crystal	case	theory	remark	result
free-standing (110)-cut slab of CaF₂-type CeO$_2$ (Fm-3m) containing 8 cation planes	surface substitution 3 O → 2 N, coverage 1 per 42 Å² on each side	LDA on r2SCAN+rVV10 geometries	not checked against measurements	surface energy γ (mean of both faces, relative to the crystal and free NH3 and H2O at 0 K) 3.36 J/m2; energy relative to the bulk cubic (fluorite, Fm-3m) phase and free NH3 and H2O at 0 K 1091.0 meV per cation; E$_{sub}$ per 2 N replacing 3 O (bare film reference, NH$_3$ source, H$_2$O by-product, negative if favorable) 5.242 eV; magnitude of the vacuum potential step across the slab 0.00 eV
CCCHCHO(ads) → CHCHCC(ads) + O(ads) on the Rh(100) surface	-	optB88-vdW//rev-vdW-DF2	not checked against measurements	reaction energy with each species adsorbed separately -0.12 eV
hydroxylated monoclinic HfO2(-111), with 2.3 terminal OH and 2.3 bridging OH per nm²	O atom (in C2CoNO3; bonded to N) of the adsorbed product of the step Co(CO)3(NO) → Co(CO)2(NO)* + CO, coverage 0.76 per nm²	r2SCAN+rVV10	the product may have lower forms	bond length d(O-N) 1.16 angstrom; height along the surface normal, measured from the adsorbate-free slab's topmost heavy atom 1.8 angstrom
zincite (zinc oxide)	Ag–Na complex (Ag$_{\mathrm{Zn}}$–Na$_{\mathrm{Zn}}$), charge -1, spin 1/2, about Cs symmetry, nucleus: Zn with 4 O at 1.92 to 1.97 Å, 3.27 Å from the atom with the most spin, mean of 2 alike	HSE	sensitive to the k-mesh	quadrupole coupling constant of ⁶⁷Zn -6.78 MHz; asymmetry parameter of the electric-field-gradient (EFG) tensor 0.75; spin density integrated over the atom's Voronoi cell 0.002 electrons; s-orbital spin population in the atom's PAW sphere -0.002 electrons; p-projected spin magnetization within the atom's PAW sphere -0.002 electrons; d-orbital spin population in the atom's PAW sphere 0.006 electrons
sapphire (alumina)	vanadium substituting for Al, neutral charge state, spin moment 2 μ$_B$, defect density 1×10²⁰ cm⁻³	r2SCAN + T-matrix and Boltzmann transport	this method missed its lab check; leaves out scattering by the defect's spin or reorientation	average defect scattering rate of 2 THz phonons from mass contrast alone 0.060 ns⁻¹; average defect scattering rate of 3 THz phonons from mass contrast alone 0.37 ns⁻¹; average defect scattering rate of 4 THz phonons from mass contrast alone 1.5 ns⁻¹; average defect scattering rate of 6 THz phonons from mass contrast alone 22 ns⁻¹; average defect scattering rate of 8 THz phonons from mass contrast alone 60 ns⁻¹; average defect scattering rate of 12 THz phonons from mass contrast alone 30 ns⁻¹
BSG (Si$_{30}$B$_8$O$_{72}$, B:Si = 4:15)	reaction Si-O + HCl → Si-Cl + H-O of one molecule with one Si-O bond, at one 1.62 Å bond picked for a low transition state, with the attacked Si bonded to 4 O, and the leaving O to 1 B and 1 Si at an angle of 136° to the bond, with the molecule beside it, before it reacts	r2SCAN+rVV10	the glass is a bond-switching model	Bader atomic charge Q of the attacked silicon centre 3.26 e; Bader charge on the leaving O atom -1.62 e; atoms-in-molecules (AIM) net charge of the molecule's chlorine -0.35 e; Bader charge on the transferred H atom 0.34 e
2H-aluminum nitride	Ca–vacancy complex (Ca$_{\mathrm{Al}}$–V$_{\mathrm{N}}$), total magnetization (μB): 0 for q = 0, 1 for q = -1	HSE	-	ΔQ (0/-1) 1.55 amu^½ Å; largest atom displacement on changing charge state, 0/-1 0.14 angstrom
As$_2$Se$_3$ in the amorphous state	reaction As-As + H2 → As-H + H-As of one molecule with one As-As bond, lowest among the bonds of this kind examined	rev-vdW-DF2 on r2SCAN+rVV10 geometries	barely checked against measurements; a learned potential made the glass; probably about 0.2 eV too low, to judge by coupled cluster on molecules	energy of the activated complex relative to the free gas and the bare glass 1.63 eV